Computed values

[MS0] Rb5AgO2S in P4/mmm: heat of formation = -1.06 eV atom⁻¹
[DFT (PBEsol)] MgSc2Au4In, (11-20) surface slab, roughly 12 Å in thickness, corresponding to a {110} face of the cubic parent: cell parameter a = 8.129 Å, b-axis lattice constant = 8.160 Å, mean nearest-neighbour (NN) spacing = 2.801 Å, thickness between the outermost atoms = 9.581 Å